{"compound": "orthorhombic WIrO5", "space_group": "Amm2, orthorhombic", "method": "PBE+rVV10L", "remark": "doubtful: it includes the strain energy of another functional's geometry", "ΔH_f [eV per atom]": -1.40}
{"compound": "monoclinic Pt2VTe6", "space_group": "C2/m, monoclinic", "method": "LDA", "remark": "doubtful: it includes the strain energy of another functional's geometry", "ΔH_f [eV per atom]": -0.32}
{"compound": "TiSeTe", "system": "ultrathin sheet", "method": "PET-MAD-S 1.6 (machine-learned potential)", "ΔH_f [eV per atom]": -0.94}
{"compound": "rhombohedral Bi2Au4Na", "space_group": "R-3m, rhombohedral", "method": "PBEsol", "ΔH_f [eV per atom]": -0.06}
{"compound": "cubic SnNiCuAg", "space_group": "F-43m, cubic", "method": "PBEsol", "ΔH_f [eV per atom]": 0.12}
{"compound": "GeGa2Se2Te2", "space_group": "I-4m2", "method": "SevenNet-0 (machine-learned potential)", "ΔH_f [eV per atom]": -0.18}
{"compound": "hexagonal Co3HfB2", "space_group": "P6/mmm, hexagonal", "method": "PBE", "ΔH_f [eV per atom]": -0.59}
{"compound": "rhombohedral ordered GaP0.5As0.25Sb0.25", "space_group": "R3m, rhombohedral", "method": "PBE", "ΔH_f [eV per atom]": -0.28}